Computed values

1. F-terminated amorphous HfO2 (6.7 F nm⁻²), reaction F* + Hf(MeCp)2Me(OMe) → Me* + Hf(MeCp)2F(OMe) (Hf(MeCp)2Me(OMe) = methoxo(methyl)bis(methylcyclopentadienyl)hafnium), 1.19 nm² cell, gas at 10 Pa: transition-state theory on ωB97M-V//r2SCAN+rVV10 (remark: r2SCAN+rVV10 missed its lab check on sticking probabilities; a lower path may exist; one patch of a glass that a learned potential made; the slab has a lower form; with estimated vibrations) log10 k_fwd (k_fwd in s⁻¹, adsorbed reactant) at 250 °C -2.6
2. methylated amorphous SiO2 (a model of SiOCH), with 2.8 Si-CH3 and 1.4 OH per nm², carrying the product of O-H* + Ru(dmpd)2 → O-Ru(dmpd)* + Hdmpd, H2 adsorbed, 1.45 nm² cell: transition-state theory on optB88-vdW//r2SCAN+rVV10 (remark: not checked against measurements; one patch of a glass that a learned potential made; the precursor's own reaction is doubtful; the slab may have a lower form) Arrhenius activation energy for molecular desorption (250 °C) 0.40 eV, log10 of the molecular desorption rate constant in s⁻¹ at 150 °C 10.6, log10 of the molecular desorption rate constant in s⁻¹ at 250 °C 11.5, log10 of the molecular desorption rate constant in s⁻¹ at 350 °C 12.1, log10 of the molecular desorption rate constant in s⁻¹ at 450 °C 12.5
3. hydroxylated m-ZrO2(-111) surface (4.5 bridging OH/nm²), reaction Mo(cht)(CO)3 → Mo(cht)(CO)2* + CO (Mo(cht)(CO)3 = tricarbonyl(cycloheptatriene)molybdenum), 1.33 nm² cell, gas at 10 Pa: transition-state theory on rev-vdW-DF2//r2SCAN+rVV10 (remark: this method missed its lab check on sticking probabilities; a lower, reacted state exists; includes a rearrangement of the surface; the saddle may be that of another motion; with estimated vibrations) log10 of the net rate per site in s⁻¹ at 150 °C, ignoring competing reactions -15.6, log10 of the net rate per site in s⁻¹ at 250 °C, ignoring competing reactions -13.0, log10 of the net rate per site in s⁻¹ at 350 °C, ignoring competing reactions -11.2, log10 of the net rate per site in s⁻¹ at 450 °C, ignoring competing reactions -9.9
4. amorphous Al2O3 with 7.2 OH per nm², reaction WOCl4 → WOCl3* + Cl* at a full inhibitor layer of aniline (bound by aniline + OH* → C6H6N* + H2O; 4.5 per nm²), 1.11 nm² cell, gas at 10 Pa: transition-state theory on r2SCAN+rVV10 (remark: not checked against measurements; from a constrained structure, not a true saddle; one patch of a glass that a learned potential made; the slab has a lower form; with estimated vibrations) lg(A/s⁻¹) for the forward reaction of the adsorbed reactant, T = 400 °C 11.2, log10 k_fwd (k_fwd in s⁻¹, adsorbed reactant) at 400 °C -20.8
5. bare Ru(0001), reaction HfCp2Me2 → C12H15Hf* + H* (by C-H scission; HfCp2Me2 = bis(cyclopentadienyl)dimethylhafnium) at a full inhibitor layer of acetic acid (bound by AcOH → C2H3O2* + ½ H2; 7.6 per nm²), less one molecule per cell,, 1.57 nm² cell: rev-vdW-DF2//r2SCAN+rVV10 (remark: not checked against measurements; a product has no bond to the surface, and might desorb; includes a rearrangement of the surface; other bonds change too; the inhibitors move aside, over an unknown barrier) adsorbed-product state energy with respect to the isolated reactants 0.37 eV
6. bare Cu(111), reaction Co(CO)3(NO) → Co(CO)2(NO)* + CO* at a full inhibitor layer of butanethiol (bound by BuSH → C4H9S* + ½ H2; 6.1 per nm²), 1.48 nm² cell, gas at 10 Pa: transition-state theory on rev-vdW-DF2//r2SCAN+rVV10 (remark: not checked against measurements; from a constrained structure, not a true saddle; the final products' energy is unknown; the inhibitors move aside, over an unknown barrier; with estimated vibrations) log10 of the net rate per site in s⁻¹ at 150 °C, ignoring competing reactions -43.6, log10 of the net rate per site in s⁻¹ at 250 °C, ignoring competing reactions -35.3, log10 of the net rate per site in s⁻¹ at 350 °C, ignoring competing reactions -29.6
7. bare TiN(100) slab, reaction C4H7O2* + H2 → nPrCOOH + H* at a full inhibitor layer of butanoic acid (bound by nPrCOOH → C4H7O2* + ½ H2; 5.6 per nm²), 1.78 nm² cell: rev-vdW-DF2//r2SCAN+rVV10 (remark: r2SCAN+rVV10 missed its lab check on layers' densities and losses; other bonds change too) activation barrier from the adsorbed state 2.49 eV, apparent barrier (transition state vs. separated reactants) 2.44 eV, adsorbed-product state energy with respect to the isolated reactants 1.32 eV, reaction energy between isolated reactants and isolated products 2.58 eV, desorption energy of the gaseous by-product 1.27 eV
8. amorphous MoO3 slab with a surface OH density of 4.1 per nm², modeling the native oxide on molybdenum, bis(ethylcyclopentadienyl)ruthenium adsorbed on a full inhibitor layer of ethanol (bound by EtOH + OH* → C2H5O* + H2O; 3.4 per nm²), less one molecule per cell,, 1.46 nm² cell, gas at 10 Pa: transition-state theory on optB88-vdW//r2SCAN+rVV10 (remark: not checked against measurements; one patch of a glass that a learned potential made; the adsorbed precursor is ionized, so this holds only at about one per cell; with estimated vibrations) log10 of the equilibrium fractional coverage of the molecular (non-dissociated) precursor state at 250 °C, ignoring its reactions -2.3
9. bare W(110), reaction C5H7N2* + H2O → IMe + OH* at a full inhibitor layer of 1,3-dimethylimidazol-2-ylidene (bound by IMe → C5H7N2* + ½ H2; 3.4 per nm²), 1.48 nm² cell, gas at 10 Pa: transition-state theory on r2SCAN+rVV10 (remark: this method missed its lab check on layers' densities and losses; other bonds change too; the loss may only thin the layer) log10 of the net rate per site in s⁻¹ at 150 °C, ignoring competing reactions -5.4, log10 of the net rate per site in s⁻¹ at 250 °C, ignoring competing reactions -2.9, log10 of the net rate per site in s⁻¹ at 350 °C, ignoring competing reactions -1.2, log10 of the net rate per site in s⁻¹ at 450 °C, ignoring competing reactions -0.5
10. Si(100)-(2×1), with one H on each dimer atom, carrying the product of Mo(C6H6)2 → Mo(C6H6)* + C6H6, H2 adsorbed, 1.18 nm² cell, gas at 10 Pa: transition-state theory on rev-vdW-DF2//r2SCAN+rVV10 (remark: not checked against measurements; a bond of the adsorbed molecule is much longer than in the gas; the precursor's own reaction is doubtful) log10 of the equilibrium fractional coverage of the molecular (non-dissociated) precursor state at 250 °C, ignoring its reactions -4.5
11. bare Mo(110), reaction C8H17S* → C8H17* + S* at a full inhibitor layer of 1-octanethiol (bound by OctSH → C8H17S* + ½ H2; 5.9 per nm²), 1.54 nm² cell: optB88-vdW//r2SCAN+rVV10 (remark: r2SCAN+rVV10 missed its lab check on layers' densities and losses; the products may lie far above their lowest places) ΔEr (products adsorbed on the surface) 0.21 eV
12. β-Si3N4(0001) surface terminated with 6.0 Si-H and 6.0 NH groups per nm², reaction Ru(dmbd)(CO)3 → Ru(dmbd)(CO)2* + CO (Ru(dmbd)(CO)3 = tricarbonyl(2,3-dimethylbutadiene)ruthenium), 1.50 nm² cell, gas at 10 Pa: transition-state theory on rev-vdW-DF2//r2SCAN+rVV10 (remark: this method missed its lab check on sticking probabilities) activation energy of the reaction from the adsorbed state, from the local Arrhenius slope at 250 °C 2.29 eV, log10 k_fwd (k_fwd in s⁻¹, adsorbed reactant) at 250 °C -7.8, log kb (base 10, backward reaction, s⁻¹) at 250 °C 9.0, log10 of the probability of reaction per gas-surface collision at 250 °C -21.7